Computed values

The reaction Hf(NMe2)4 → Hf(NMe2)3* + NMe2* (Hf(NMe2)4 = tetrakis(dimethylamido)hafnium) at a full inhibitor layer of 1-octanethiol (bound by OctSH → C8H17S* + ½ H2; 6.1 per nm²), less one molecule per cell, on bare tungsten(110) (1.48 nm² cell, gas at 10 Pa) was studied in transition-state theory on rev-vdW-DF2//r²SCAN+rVV10 (remark: not checked against measurements; from a constrained structure, not a true saddle; the final products' energy is unknown; the inhibitors move aside, over an unknown barrier; with estimated vibrations), where its log10 of the net rate per site in s⁻¹ at 150 °C, ignoring competing reactions equals -88.9, its log10 of the net rate per site in s⁻¹ at 250 °C, ignoring competing reactions equals -73.2 and its log10 of the net rate per site in s⁻¹ at 350 °C, ignoring competing reactions equals -62.6.

The reaction HfCp(NMe2)3 → Hf(C5H5)(NMe2)2* + NMe2* (HfCp(NMe2)3 = (cyclopentadienyl)tris(dimethylamido)hafnium) at a full inhibitor layer of butyltrihydroxysilane (bound by Si(nBu)(OH)3 → SiC4H11O3* + ½ H2; 5.1 per nm²) on bare ruthenium(0001) (1.57 nm² cell, gas at 10 Pa) was studied in transition-state theory on optB88-vdW//r²SCAN+rVV10 (remark: not checked against measurements; a surface atom is drawn up, over an unknown barrier; from a constrained structure, not a true saddle; the final products' energy is unknown; with estimated vibrations), where its log10 of the net rate per site in s⁻¹ at 150 °C, ignoring competing reactions equals -62.5, its log10 of the net rate per site in s⁻¹ at 250 °C, ignoring competing reactions equals -51.9 and its log10 of the net rate per site in s⁻¹ at 350 °C, ignoring competing reactions equals -44.7.

Within transition-state theory on r²SCAN+rVV10, the reaction Si-H* + Hf(NEtMe)4 → Si-Hf(NEtMe)3* + HNEtMe (Hf(NEtMe)4 = tetrakis(ethylmethylamido)hafnium) on α-cristobalite SiO<sub>2</sub>(101) with a surface Si-H density of 4.9 nm⁻² (1.63 nm² cell, gas at 10 Pa) (remark: this method missed its lab check on sticking probabilities; with estimated vibrations) is found to have a log10 of the net rate per site in s⁻¹ at 150 °C, ignoring competing reactions of -14.6, a log10 of the net rate per site in s⁻¹ at 250 °C, ignoring competing reactions of -13.0, a log10 of the net rate per site in s⁻¹ at 350 °C, ignoring competing reactions of -11.9 and a log10 of the net rate per site in s⁻¹ at 450 °C, ignoring competing reactions of -11.1.

Within transition-state theory on r²SCAN+rVV10, the reaction O-H* + Hf(NMe2)4 → O-Hf(NMe2)3* + HNMe2 (Hf(NMe2)4 = tetrakis(dimethylamido)hafnium) at a full inhibitor layer of phenylphosphonic acid (bound by PhPO3H2 + OH* → PC6H5O3* + H* + H2O; 3.3 per nm²), less one molecule per cell, on amorphous HfO<sub>2</sub> with 6.7 OH/nm² (1.19 nm² cell, gas at 10 Pa) (remark: not checked against measurements; one patch of a glass that a learned potential made; with estimated vibrations) is found to have a log10 of the net rate per site in s⁻¹ at 150 °C, ignoring competing reactions of 0.0, a log10 of the net rate per site in s⁻¹ at 250 °C, ignoring competing reactions of -1.0 and a log10 of the net rate per site in s⁻¹ at 350 °C, ignoring competing reactions of -1.7.

The reaction MoCl5 → MoCl4* + Cl* at a full inhibitor layer of butanethiol (bound by BuSH → C4H9S* + ½ H2; 5.9 per nm²) on bare Cu(100) (1.01 nm² cell, gas at 10 Pa) was studied in transition-state theory on optB88-vdW//r²SCAN+rVV10 (remark: not checked against measurements; a product has no bond to the surface, and might desorb; an unconfirmed saddle; each molecule is taken to wait as the bound ion; the adsorbed precursor is ionized, so this holds only at about one per cell; the product can fall back, so it assumes a further step that takes 1 s; with estimated vibrations), where its log10 of the net rate per site in s⁻¹ at 250 °C, ignoring competing reactions equals -8.6, its log10 of the net rate per site in s⁻¹ at 400 °C, ignoring competing reactions equals -8.7 and its log10 of the net rate per site in s⁻¹ at 550 °C, ignoring competing reactions equals -9.5.

The reaction Ru(PhEt)* + H2 → RuH(PhEt)* + H* (with that H on an atom that held the fragment) on amorphous WO3 with 4.1 OH per nm² (a model of tungsten's native oxide), carrying the product of Ru(PhEt)(Et-chd) → Ru(PhEt)* + Et-chd (1.46 nm² cell, gas at 10 Pa) was studied in transition-state theory on r²SCAN+rVV10 (remark: not checked against measurements; a lower path may exist; one patch of a glass that a learned potential made; the precursor's own reaction is doubtful; the product can fall back, so it assumes a further step that takes 1 s), where its log10 of the net rate per site in s⁻¹ at 150 °C, ignoring competing reactions equals -9.6, its log10 of the net rate per site in s⁻¹ at 250 °C, ignoring competing reactions equals -9.9, its log10 of the net rate per site in s⁻¹ at 350 °C, ignoring competing reactions equals -10.0 and its log10 of the net rate per site in s⁻¹ at 450 °C, ignoring competing reactions equals -10.2.

The reaction [C2H5S2]* + MoCl5 → Cl* + [C2H5S2]MoCl4 at a full inhibitor layer of 1,2-ethanedithiol (bound by ethanedithiol + OH* → C2H5S2* + H2O; 2.7 per nm²) on amorphous Al2O3 with 7.2 OH per nm² (1.11 nm² cell, gas at 10 Pa) was studied in transition-state theory on HSE06-D3(BJ)//r²SCAN+rVV10 (remark: not checked against measurements; an unconfirmed saddle; one patch of a glass that a learned potential made; the separated products may be too high; the slab has a lower form; with estimated vibrations), where its log10 of the net rate per site in s⁻¹ at 250 °C, ignoring competing reactions equals 4.1 and its log10 of the net rate per site in s⁻¹ at 550 °C, ignoring competing reactions equals 4.0.

The reaction RuCpEt(CO)2 → Ru(C5H5)Et(CO)* + CO* (RuCpEt(CO)2 = dicarbonyl(cyclopentadienyl)(ethyl)ruthenium) on bare cobalt(0001) (0.84 nm² cell, gas at 10 Pa) was studied in transition-state theory on rev-vdW-DF2//r²SCAN+rVV10 (remark: this method missed its lab check on sticking probabilities), where its log10 of the net rate per site in s⁻¹ at 150 °C, ignoring competing reactions equals 4.2, its log10 of the net rate per site in s⁻¹ at 250 °C, ignoring competing reactions equals 4.2, its log10 of the net rate per site in s⁻¹ at 350 °C, ignoring competing reactions equals 4.1 and its log10 of the net rate per site in s⁻¹ at 450 °C, ignoring competing reactions equals 3.2.